DFT results

PbCd3Se4 in Cm, No. 8, -2.4% equibiaxial strain in (100) by DFT-LDA (remark: doubtful: the k-points may have missed a band edge, or a crossing of bands) => m_e* 0.36 m_e
YAl4N5 in I4/mmm by DFT (PBEsol) => m_e* 0.17 m_e
Si6GeC5 in P31m, No. 157, under uniaxial strain of +3% in the [11-20] direction by PBEsol+D3(BJ) => m_e* 0.31 m_e
CdSiCS in P3m1, No. 156 by DFT (PBEsol) => m_e* 0.31 m_e
Al3PAs2 in Cm, No. 8 by DFT (PBE) (remark: doubtful) => m_e* 0.32 m_e
Sc3InN4 in C2/m, No. 12, -1% equibiaxial strain in (001) by DFT (PBEsol) => m_e* 0.34 m_e
Zn2SeTe in R3m, No. 160 by r2SCAN meta-GGA => m_e* 0.13 m_e
SnC3O8 in C2 by r2SCAN meta-GGA => m_e* 0.71 m_e
Al3PAsSb in P3m1, at 6 GPa by PBE+D2 => m_e* 0.33 m_e
LiCaP in P-62m, No. 189, +2% equibiaxial strain in (0001) by DFT-LDA => m_e* 0.36 m_e
Zn3S2Se in P3m1, No. 156, -2.4% equibiaxial strain in (11-20) by DFT-LDA => m_e* 0.13 m_e
SnSi3C4 in Amm2, No. 38, +1.6% axial strain along [100] at fixed cross-section by DFT-LDA => m_e* 0.29 m_e
AlInN2 in P-4m2, on the lattice of AlGaN2 by DFT (PBE) => m_e* 0.22 m_e
SrSc2HfO6 in Imm2, at 16 GPa by optB88-vdW => m_e* 1.30 m_e
GaY4N5 in R3m by DFT (PBE) => m_e* 0.21 m_e
In2GaAl2Sb5 in Cm by optB88-vdW (remark: doubtful: the gap is so narrow that the bands may be inverted) => m_e* 0.02 m_e
rhombohedral aluminium carbide, +1.5% equibiaxial strain in (0001) by DFT-LDA (remark: doubtful) => m_e* 0.34 m_e
Cd3ZnSeTe3 in R3m, No. 160, under an applied pressure of 1.5 GPa by SCAN => m_e* 0.09 m_e
carbon dioxide (CO2) in P6_222, No. 180, under an applied pressure of 3 GPa by AM05 => m_e* 1.17 m_e
SnBiInTe4, 2D sheet by DFT (PBE) => m_e* 0.27 m_e
InAlPAs in Pmm2, No. 25, strained +4.5% in shear between [100] and [001] by rSCAN => m_e* 0.30 m_e
GeSi7 in Amm2, No. 38 by optB86b-vdW (remark: doubtful) => m_e* 0.32 m_e
Ca3BN2Br3 in R32, +3% biaxial strain in the (0001) plane by DFT (PBEsol) => m_e* 0.38 m_e
MoSSe in P-6m2 by GFN1-xTB (tight binding) (remark: doubtful: it relaxed to a cell whose proportions differ from the given one's by over 8%) => m_e* 0.81 m_e